[transition-state theory on ωB97M-V//r2SCAN+rVV10 with a CCSD(T) cluster correction] α-cristobalite SiO2(101) with 4.9 F per nm², ligand transfer F* + SnCl4 → Cl* + SnFCl3, which hands Cl to a top Si atom (originally bonded to 3 O and 1 F), 1.63 nm² cell (remark: r2SCAN+rVV10 missed its lab check on barriers): log10 of the rate of passing over the activation barrier in s⁻¹ per available site, gas reactant at 1 Torr, 150 °C = -16.7, log10 of the rate of passing over the activation barrier in s⁻¹ per available site, gas reactant at 1 Torr, 250 °C = -13.5, log10 of the rate of passing over the activation barrier in s⁻¹ per available site, gas reactant at 1 Torr, 350 °C = -11.2, log10 k (k in s⁻¹) at 150 °C, starting from the adsorbed state = -9.1, log10 k (k in s⁻¹) at 250 °C, starting from the adsorbed state = -5.2, log10 k (k in s⁻¹) at 350 °C, starting from the adsorbed state = -2.5
[transition-state theory on RPBE//r2SCAN+rVV10] LiF(100) facet, ligand transfer F* + SiHCl3 → Cl* + SiHFCl2, which hands Cl to a top Li atom (originally bonded to 5 F), 1.18 nm² supercell (remark: r2SCAN+rVV10 missed its lab check on barriers; the saddle may be that of another motion): log10 of the rate of passing over the activation barrier in s⁻¹ per available site, gas reactant at 1 Torr, 150 °C = -13.2, log10 of the rate of passing over the activation barrier in s⁻¹ per available site, gas reactant at 1 Torr, 250 °C = -10.5, log10 of the rate of passing over the activation barrier in s⁻¹ per available site, gas reactant at 1 Torr, 350 °C = -8.6
[transition-state theory on ωB97M-V//r2SCAN+rVV10 with a CCSD(T) cluster correction] Cl-covered Ge(001)-2×1, reaction GeCl2(g) + Cl* → GeCl3* (insertion in a surface bond) at a surface Sn atom next to Ge, 2.56 nm² supercell (remark: not checked against measurements): log10 of the gas-surface reaction rate in s⁻¹ per free site at a reactant gas pressure of 1 Torr and 300 °C = -0.5, log10 of the gas-surface reaction rate in s⁻¹ per free site at a reactant gas pressure of 1 Torr and 400 °C = -0.3, log10 of the gas-surface reaction rate in s⁻¹ per free site at a reactant gas pressure of 1 Torr and 500 °C = -0.1, log10 k (s⁻¹) for barrier crossing from the adsorbed state, 300 °C = 8.6, log10 k (s⁻¹) for barrier crossing from the adsorbed state, 400 °C = 9.2, log10 k (s⁻¹) for barrier crossing from the adsorbed state, 500 °C = 9.6
[transition-state theory on HSE06-D3(BJ)//r2SCAN+rVV10 with a CCSD(T) cluster correction] Ge(100)-(2×1):F with one F per dimer atom, etch step (*Ge)2(*GeF)GeF + MeOH(g) → (*Ge)2(*GeF)Ge(OCH3) + HF(g) (MeOH replacing F), cell area 1.28 nm² (remark: r2SCAN+rVV10 missed its lab check on barriers; the products lie above the transition state): log₁₀[r(1 Torr, 25 °C)/s⁻¹] for reaction from the gas phase (r per free site) = 2.7, log₁₀[r(1 Torr, 250 °C)/s⁻¹] for reaction from the gas phase (r per free site) = 2.1, log₁₀[r(1 Torr, 600 °C)/s⁻¹] for reaction from the gas phase (r per free site) = 1.9, log₁₀ of the surface reaction rate constant k (s⁻¹) from the adsorbed state at 25 °C = 3.5, log₁₀ of the surface reaction rate constant k (s⁻¹) from the adsorbed state at 250 °C = 7.2, log₁₀ of the surface reaction rate constant k (s⁻¹) from the adsorbed state at 600 °C = 9.1
[transition-state theory on ωB97M-V//r2SCAN+rVV10] bare GaAs(110) with an in-plane strain of −1.5%, reaction PH3(g) → PH2* + H* (dissociative adsorption; PH2 goes to the Ga atom and H to the As atom) at two bonded surface atoms (bare Ga and bare As), 1.31 nm² supercell (remark: r2SCAN+rVV10 missed its lab check on barriers): log10 of the gas-surface reaction rate in s⁻¹ per free site at a reactant gas pressure of 1 Torr and 400 °C = -4.8, log10 of the gas-surface reaction rate in s⁻¹ per free site at a reactant gas pressure of 1 Torr and 550 °C = -3.5, log10 of the gas-surface reaction rate in s⁻¹ per free site at a reactant gas pressure of 1 Torr and 700 °C = -2.5, log10 k (s⁻¹) for barrier crossing from the adsorbed state, 400 °C = 0.2, log10 k (s⁻¹) for barrier crossing from the adsorbed state, 550 °C = 2.4, log10 k (s⁻¹) for barrier crossing from the adsorbed state, 700 °C = 4.0
[transition-state theory on RPBE//r2SCAN+rVV10] SnF4(001) facet, ligand transfer F* + TiCl4 → Cl* + TiFCl3, which hands Cl to a top Sn atom (originally bonded to 6 F; already with 2 Cl in place of as many F), 1.65 nm² supercell (remark: r2SCAN+rVV10 missed its lab check on barriers; a higher saddle may lie on the way; a lower path may exist): log10 of the rate of passing over the activation barrier in s⁻¹ per available site, gas reactant at 1 Torr, 150 °C = -13.0, log10 of the rate of passing over the activation barrier in s⁻¹ per available site, gas reactant at 1 Torr, 250 °C = -10.6, log10 of the rate of passing over the activation barrier in s⁻¹ per available site, gas reactant at 1 Torr, 350 °C = -8.9
[transition-state theory on r2SCAN+rVV10] otherwise Cl-terminated Si(001)-(2×1), reaction Si3H8(g) → Si3H7* + H* (dissociative adsorption) at the two atoms of one dimer (bare Si and bare Si), cell area 2.36 nm² (remark: this method missed its lab check on barriers): log10 of the pseudo-first-order rate constant (s⁻¹) for reaction of a free site with the gas at 1 Torr and 400 °C = 3.3, log10 of the pseudo-first-order rate constant (s⁻¹) for reaction of a free site with the gas at 1 Torr and 600 °C = 2.6, log10 of the pseudo-first-order rate constant (s⁻¹) for reaction of a free site with the gas at 1 Torr and 800 °C = 2.3, log10 of the pseudo-first-order rate constant (s⁻¹) for reaction of a free site with the gas at 1 Torr and 1000 °C = 2.0, log10 k for the surface reaction of the adsorbed reactant (k in s⁻¹, 400 °C) = 10.5, log10 k for the surface reaction of the adsorbed reactant (k in s⁻¹, 600 °C) = 10.9
[transition-state theory on r2SCAN+rVV10] GaF3(01-12) at its fivefold site, ligand transfer F* + HBr → Br* + HF, which hands Br to a top Ga atom (originally bonded to 5 F), 2.01 nm² supercell (remark: this method missed its lab check on barriers; a higher saddle may lie on the way; a lower path may exist; the products lie above the transition state; the saddle covers only a later part of the step): log10 of the rate of passing over the activation barrier in s⁻¹ per available site, gas reactant at 1 Torr, 350 °C = 4.5, log10(k/s⁻¹) from the start of the reaction path at 150 °C = 2.7, log10(k/s⁻¹) from the start of the reaction path at 250 °C = 4.8, log10(k/s⁻¹) from the start of the reaction path at 350 °C = 6.2
[transition-state theory on r2SCAN+rVV10] hydroxylated α-Al2O3(0001) (15.3 bridging OH nm⁻²), reaction O-AlMeCl* + H2O2 → O-AlCl(OMe)* + H2O (oxidant's insertion; following O-H* + AlMe2Cl → O-AlMeCl* + CH4; the grafted Al is bonded to one O and two OH of the surface), cell area 1.37 nm² (remark: not checked against measurements; a structure isn't fully relaxed): log10 of the pseudo-first-order rate constant (s⁻¹) for reaction of a free site with the gas at 1 Torr and 100 °C = 4.9, log10 of the pseudo-first-order rate constant (s⁻¹) for reaction of a free site with the gas at 1 Torr and 200 °C = 3.9, log10 of the pseudo-first-order rate constant (s⁻¹) for reaction of a free site with the gas at 1 Torr and 300 °C = 3.4, log10 of the pseudo-first-order rate constant (s⁻¹) for reaction of a free site with the gas at 1 Torr and 400 °C = 3.0, log10 k for the surface reaction of the adsorbed reactant (k in s⁻¹, 100 °C) = 6.1, log10 k for the surface reaction of the adsorbed reactant (k in s⁻¹, 200 °C) = 7.5
[transition-state theory on HSE06-D3(BJ)//r2SCAN+rVV10] ZnF2(110) facet, ligand transfer F* + SiCl3(CH3) → Cl* + SiFCl2(CH3), which hands Cl to a top Zn atom (originally bonded to 5 F), 1.65 nm² supercell (remark: r2SCAN+rVV10 missed its lab check on barriers): log10 of the rate of passing over the activation barrier in s⁻¹ per available site, gas reactant at 1 Torr, 150 °C = 1.3, log10 of the rate of passing over the activation barrier in s⁻¹ per available site, gas reactant at 1 Torr, 250 °C = 1.1, log10 of the rate of passing over the activation barrier in s⁻¹ per available site, gas reactant at 1 Torr, 350 °C = 1.0, log10 k (k in s⁻¹) at 150 °C, starting from the adsorbed state = 2.5, log10 k (k in s⁻¹) at 250 °C, starting from the adsorbed state = 4.3, log10 k (k in s⁻¹) at 350 °C, starting from the adsorbed state = 5.5
[transition-state theory on RPBE//r2SCAN+rVV10] HfF4(100) facet, ligand transfer F* + In(CH3)3 → CH3* + InF(CH3)2, which hands CH3 to a top Hf atom (originally bonded to 6 F), 1.52 nm² supercell (remark: r2SCAN+rVV10 missed its lab check on barriers; the products lie above the transition state): log10 of the rate of passing over the activation barrier in s⁻¹ per available site, gas reactant at 1 Torr, 250 °C = -7.9, log10 of the rate of passing over the activation barrier in s⁻¹ per available site, gas reactant at 1 Torr, 350 °C = -6.8
[transition-state theory on HSE06-D3(BJ)//r2SCAN+rVV10] InN(000-1) with adsorbed H, reaction GaCH3(g) + H* → GaH(CH3)* (insertion in a surface bond) at a surface N atom, 0.75 ML H coverage, 1.30 nm² surface cell (remark: not checked against measurements): log10 of the gas-surface reaction rate in s⁻¹ per free site at a reactant gas pressure of 1 Torr and 550 °C = 4.4, log10 of the gas-surface reaction rate in s⁻¹ per free site at a reactant gas pressure of 1 Torr and 700 °C = 4.1, log10 k (s⁻¹) for barrier crossing from the adsorbed state, 400 °C = 4.2, log10 k (s⁻¹) for barrier crossing from the adsorbed state, 550 °C = 5.8, log10 k (s⁻¹) for barrier crossing from the adsorbed state, 700 °C = 7.0